formula & space group & system & theory & remark & result \\
\hline
Zr2Ir & I4/mcm & (101) surface, 10.6 Å film & DFT (PBEsol) & - & mean density of states in a window of roughly ±0.2 eV centred on EF 1.165 states/eV per atom \\
1T-Ta2CS2 & P-3m1 & sheet, 3 layers & r2SCAN+D3(BJ) & - & mean density of states in a window of roughly ±0.2 eV centred on EF 0.263 states/eV per atom \\
InAl5(110) surface & P4/mmm & 10.4-Å-thick slab & GAM & - & mean density of states in a window of roughly ±0.2 eV centred on EF 0.425 states/eV per atom \\
TaNbVW & - & (110) film, about 11 Å thick & rev-vdW-DF2 & - & mean density of states in a window of roughly ±0.2 eV centred on EF 1.186 states/eV per atom \\
Ti2PdZn(100) surface & I4/mmm & 3.8-Å-thick slab & mBEEF & doubtful: the average over energy may be far from the value at the Fermi level itself, and can even change the other way & mean density of states in a window of roughly ±0.2 eV centred on EF 1.113 states/eV per atom \\
MgPt8 & I4/mmm & - & DFT (PBEsol) & - & mean density of states in a window of roughly ±0.2 eV centred on EF 0.943 states/eV per atom; G_VRH 94.43 GPa; VRH Young's modulus 252.1 GPa; elastic stiffness constant C11 397.2 GPa; elastic stiffness constant C12 156.3 GPa; elastic stiffness constant C13 209.5 GPa \\
alpha-VIr(100) surface & - & 5.8-Å-thick slab & hybrid DFT (HSE06) & - & mean density of states in a window of roughly ±0.2 eV centred on EF 0.521 states/eV per atom \\
Mg6AuGa & - & (100) slab, ~7 Å slab cut parallel to the {110} planes of the tetragonal parent structure & HLE17 & - & mean density of states in a window of roughly ±0.2 eV centred on EF 0.390 states/eV per atom \\
CuZn8 & I4/mmm & (100) surface, 8.0 Å film & rMS-RPBEl & doubtful & mean density of states in a window of roughly ±0.2 eV centred on EF 0.387 states/eV per atom \\
ZrW4Mo5(101) surface & P4/mmm & 12.4-Å-thick slab & DFT (PBEsol) & - & mean density of states in a window of roughly ±0.2 eV centred on EF 0.783 states/eV per atom \\
TiAlN(100) surface & I-4m2 & 4.2-Å-thick slab & DFT (PBEsol) & - & mean density of states in a window of roughly ±0.2 eV centred on EF 0.822 states/eV per atom \\
Mg2AuAg & Fm-3m & (110) surface, 13.9 Å film & vdW-DF-cx & - & mean density of states in a window of roughly ±0.2 eV centred on EF 0.328 states/eV per atom \\